LC-ωPBE-D3(BJ)/SMD//B3LYP-D4 predicts that the aqueous etch step in which F⁻ breaks the Si-O bond of Si(OH)3-OH (without additional explicit water molecules, etchant 1 mol L⁻¹, associative route) (remark: this method missed its lab check; with so few waters the separated reactants lie too high, so the etchant seems too reactive) has a Gibbs energy of the reactant complex relative to the separated reactants (25 °C) of -36.8 kJ/mol, a Gibbs energy of the first transition state relative to the separated reactants (Si-F forms, 25 °C) of -16.4 kJ/mol, a Gibbs energy of the intermediate relative to the separated reactants (adduct, 25 °C) of -39.4 kJ/mol, a Gibbs energy of the second transition state relative to the separated reactants (Si-O breaks and H transfer, 25 °C) of 25.9 kJ/mol and a Gibbs energy of the product complex relative to the separated reactants (25 °C) of -32.4 kJ/mol.

r2SCAN gives an In dangling bond (backed by two As and two O) near the interface of Al2O3 on In-terminated InAs(001) (1.0 Å into the InAs from interface 1, the upper cation-terminated (001) face of InAs against Al2O3, total charge +1, reaction: In-H → bare In + H in a nearby bond) (remark: one path at one site in one model; the bonds that change differ from those named; may include a change elsewhere in the stack; not checked against measurements) an energy of the transition state relative to the neutral passivated site alone and a hole at the valence edge of InAs of 0.32 eV.

RPBE//rev-vdW-DF2 predicts that the elementary step Rh(CH2CHCH2)(CO)(ads) → Rh(CH2CHCH2)(ads) + CO(ads) on MnP-structured RhSi(011) (cell axes b < a < c) terminated by Si, at Si precoverage of 15.2 nm⁻² (1.58 nm² surface supercell) (remark: the surface itself rearranges) has an activation barrier from the adsorbed reactant of 0.37 eV and a reverse activation barrier from the separately adsorbed products of 0.07 eV.

r²SCAN+rVV10 predicts that CO2 precursor or reactant on an unpassivated β-Si3N4(0001) surface (non-dissociative adsorption, θ = 0.67 nm⁻²) (remark: the surface is metastable, as it has a lower form) has a shortest bond from adsorbate O to surface Si of 1.77 Å, a shortest bond from adsorbate C to surface N of 1.33 Å and a largest change in C-O bond length on adsorption of 0.176 Å.

PBE0-D3(BJ)//ωB97X-D3(BJ) gives the gas-phase dissociative ionization e⁻ + Zr(vinyl)(NMe2)3 → Zr(NMe2)3 + C2H3⁺ + 2 e⁻ (remark: not checked against measurements) a thermochemical threshold energy at 0 K of 12.15 eV.

binary-encounter-Bethe (BEB) theory on G0W0 levels//ωB97X-D3(BJ) gives gaseous SnH2(vinyl) (name: dihydrido(vinyl)tin) (remark: not checked against measurements) a total electron-impact ionization cross section at 50 eV of 10.5 Å², a total electron-impact ionization cross section at 70 eV of 10.5 Å², a total electron-impact ionization cross section at 100 eV of 9.82 Å², a total electron-impact ionization cross section at 200 eV of 7.33 Å², a total electron-impact ionization cross section at 500 eV of 4.10 Å² and a total electron-impact ionization cross section at 1000 eV of 2.44 Å².

ωB97M-V/SMD//B3LYP-D4 gives water attack on the SiN_x model cluster Si(OH)3-NHSiH3 in the aqueous phase with rupture of the Si–N bond (model with 4 extra explicit waters, reacting associatively in pure water) (remark: this method missed its lab check) an electronic energy of the third intermediate relative to the separated reactants (adduct) of -48.6 kJ/mol, an electronic energy of the fourth transition state relative to the separated reactants (Si-N breaks) of -38.5 kJ/mol and an electronic energy of the product complex relative to the separated reactants of -76.0 kJ/mol.

r²SCAN ΔSCF on r²SCAN+rVV10 geometries predicts that an N atom (in C2H9N2Si; bonded to 2 C and Si; accepting an H bond from O) of the adsorbed product of the step O-SiH(NMe2)2* + NH3 → O-SiH(NH2)(NMe2)* + HNMe2 (earlier: SiH(NMe2)3 binds at O-H and loses NMe2 as HNMe2) on α-cristobalite SiO2 (101) with silanol number α_OH = 4.9 nm⁻² (single silanols) (at a coverage of 0.61/nm²) (remark: its lab check passed, but had no case like this; the product may have lower forms) has a core-level N 1s binding energy (from the vacuum level of the adsorbate-free surface, calibrated to one measured line) of 404.37 eV.